Computed values

| Crystal | Space group | Case | Theory | Result |
|---|---|---|---|---|
| Cu3AgGe2S4Te2 | P1 | - | PBEsol | enthalpy of formation -0.2 eV per atom |
| anti-CdI2-type Ti2O | P-3m1 | +1.5% shear strain between [11-20] and [1-100] | GFN1-xTB (tight binding) | DOS near E<sub>F</sub> (about ±0.2 eV) 2.290 states/eV per atom; Fermi-surface average of v<sub>F</sub> 0.797 10⁵ m/s; energy relative to the unstrained structure 0.564 meV per atom; shear stress 0.985 GPa |
| ZnMgS2 | P4/mmm | - | WC | DOS near E<sub>F</sub> (about ±0.2 eV) 0.179 states/eV per atom; Fermi-surface average of v<sub>F</sub> 2.558 10⁵ m/s |
| HfZrMoPt | P4mm | - | PBEsol | Debye characteristic temperature from elastic data 284.2 K |